Computed values

## α-quartz SiO2 (P3221), B on Si's site next to Ga on Si's site, charge -1, spin 1/2, about C1 symmetry, nucleus: O with 1 B at 1.44 Å and 1 Si at 1.60 Å, 2.3 Å from the atom with the most spin
HSE06 results
integrated p spin density inside the atomic PAW sphere: 0.061 electrons